Calculated properties

## V_O near the a-Al2O3/a-In3GaZn2O8 interface, 2.2 Å into the amorphous Al2O3 from interface 1, total charge +1, reaction: H in the O vacancy → the vacancy + H on a nearby anion
HSE06 + transition-state theory with a kT/h prefactor results
remark: one path at one site in one model; an end point may not be fully relaxed; more than one step, with one saddle converged; the products have a lower arrangement; not checked against measurements
log10 of the ZPE-corrected reverse rate constant in s⁻¹ at 125 °C: -16.6
log10 of the ZPE-corrected reverse rate constant in s⁻¹ at 400 °C: -4.3